Simulation summary

With full matrix elements in PBEsol, on HSE06's bands, we obtain for Bi2Mg8Te5 (C2) (carriers: holes) a mobility of holes computed using the full matrix elements of 17 cm²/(V s).